Simulation summary

| compound | symmetry | method | min. optical phonon freq. at Γ (imag. as negative) [1/cm] |
|---|---|---|---|
| In3Ga2AlN6 | P3m1 | GFN1-xTB (tight binding) | 37.82 |